Computed values

- Ga<sub>2</sub>O<sub>3</sub> bulk (space group C2/m), etch reaction 1/2 Ga2O3(s) + 3 HCl(g) + NMe3(g) → GaCl3(NMe3)(g) + 1.5 H2O(g): ωB97M-V//r²SCAN+rVV10 (remark: only r2SCAN+rVV10 has a lab check's verdict) overall reaction energy per atom removed -1.70 eV
- clean (111) surface of rhodium, band of the symmetric C-H stretch of CH2 bonded to C and Zn (mixed with the antisymmetric C-H stretch of CH3 bonded to C; one mode per cell) at the reacting site after the step ZnEt2 → ZnEt* + Et*, 1.0 nm² supercell: r²SCAN+rVV10 (remark: not checked against measurements; the product may have lower forms) infrared intensity (per cell, field normal to the surface) 2.5 km/mol
- Mo diffusion along the coincidence interface of Ru(0001) with O-terminated α-quartz SiO2(0001), 13:4 supercell match, relative rotation 13.9°, with the strain (-0.9% and -0.9%) applied to SiO<sub>2</sub>: r2SCAN (remark: this method missed its lab check; an idealized interface; metastable, as the host can rebuild around the defect) segregation energy from its most stable site in bulk Ru (negative if bound) -1.19 eV
- TiN(001)/a-HfO<sub>2</sub>/TiN(001) stack, O atom (bonded to 2 Hf at 2.03 to 2.17 Å and 1 Ti at 2.15 Å; bonded to the added Ti; 4.3 Å into the amorphous HfO2 from the electrode's outer plane) at Ti on Hf's site (2.1 Å into the amorphous HfO2 from the electrode's outer plane) in a stack: LAK ΔSCF on r²SCAN geometries (remark: atoms' shifts narrowly missed their lab check; one small model of the interface; the stack has a lower, rebuilt form) core-level O 1s binding-energy shift (relative to the same atom without the defect) -0.54 eV
- α-Ga2O3 (R-3c) with Zr on 3.12% of the Ga sites (1.3×10²¹ cm⁻³), periodic array of neutral dopants, at the undoped r2SCAN lattice, no spin-orbit coupling: TASK on r²SCAN geometries (remark: the same calculation in HSE06 missed its lab check) optical effective mass (undoped host with as many electrons in rigid bands) 0.447 m_e, unscreened plasma energy (undoped host with as many electrons in rigid bands) 2.00 eV
- PbZrO3 (space group Pbam), interstitial P, in the growth that favours it most, with chemical potentials relative to the elements of -3.52 eV for P: r²SCAN with HSE06 band edges (remark: a lower state may be missing; an unsure finite-size correction; not checked against measurements) formation energy with Fermi level at valence band top (charge +5) -4.95 eV, formation energy with Fermi level in mid gap 4.69 eV
- Si, Pt<sub>Si</sub>–In<sub>Si</sub> complex, charge 0, spin 1/2, about Cs symmetry, nucleus: Si with 4 Si at 2.36 Å, 7.85 Å from the atom with the most spin, mean of 2 alike: DD-PBE0 on HSE06 geometries net spin on the atom (in its Voronoi cell) 0.017 electrons
- amorphous In-Ga-Zn oxide (In:Ga:Zn = 10:1:1), In atom (neighbours O at 2.08, 2.12, 2.13 and 2.25 Å; H at 1.76 Å; nearest metal In at 3.14 Å; 1.76 Å from the defect) at an O vacancy holding one H (charge +1; as H on metal; the missing O was bonded to 2 In and 1 Ga; nearest metals In at 1.8 Å, In at 2.2 Å, Ga at 2.8 Å, In at 3.2 Å and In at 3.6 Å): r2SCAN (remark: such values missed their lab check, which had only other elements; a learned potential made the glass) quadrupole coupling C_Q of ¹¹⁵In -281 MHz, field-gradient asymmetry η 0.64
- dissociation of Al(C<sub>2</sub>H<sub>5</sub>)<sub>3</sub>* into Al(C<sub>2</sub>H<sub>5</sub>)<sub>2</sub>* and C<sub>2</sub>H<sub>5</sub>* on the Al-terminated Al<sub>3</sub>Ta(110) slab precovered by CH<sub>3</sub> at 7.2 per nm², 1.4 nm² surface supercell: r²SCAN+rVV10//rev-vdW-DF2 (remark: the same calculation in rev-vdW-DF2 missed its lab check on clean surfaces' barriers; the layer has a lower arrangement that the search missed; only an estimate, as no saddle converged; it binds differently on the clean surface; the clean surface's value is doubtful) energy of the transition state less that on the clean surface, both relative to the gas 2.34 eV
- indium zinc oxide (amorphous, 1 In per 1 Zn), O atom (bonded to 2 In and 2 Zn; 3.36 Å from the defect) at interstitial H (charge -1; as a hydroxyl; nearest metals In at 2.2 Å, Zn at 2.3 Å, Zn at 2.3 Å, Zn at 2.5 Å and Zn at 2.8 Å): LAK on r²SCAN geometries (remark: such values missed their lab check; a learned potential made the glass; it may ionize in a larger cell; metals trap two of the electrons, and in HSE06 such forms are almost never as stable as charge +1) quadrupole coupling C_Q of ¹⁷O 4.20 MHz
- amorphous In-Ga-Zn-O (In:Ga:Zn = 1:3:6), In atom (bonded to 6 O; 3.83 Å from the defect) at an O vacancy (charge +2; the missing O was bonded to 1 Ga and 2 Zn; nearest metals Zn at 2.3 Å, Zn at 2.4 Å, Ga at 2.5 Å, Zn at 2.9 Å and Ga at 3.0 Å): HSE06 on r²SCAN geometries (remark: such values missed their lab check, which had only other elements; a learned potential made the glass) quadrupole coupling C_Q of ¹¹⁵In -248 MHz
- Zn<sub>2</sub>SnO<sub>4</sub> (P<sub>4122</sub>) doped to 3.1×10²¹ cm⁻³ with Sb on the Sn sublattice (25% of sites), periodic neutral impurities, r2SCAN lattice of the undoped host: r2SCAN (remark: not checked against measurements) change from spin-orbit coupling in the Fermi level's depth in the band (undoped host with as many electrons in rigid bands) -0.001 eV